[r2SCAN] tetragonal Mn2CoAu (P4/nmm): modulus of elasticity in shear = 60 GPa, Young's modulus of elasticity = 156 GPa
[HSE06] hexagonal TlSi3As3 (P6_3/m): calculated band-gap energy = 0.54 eV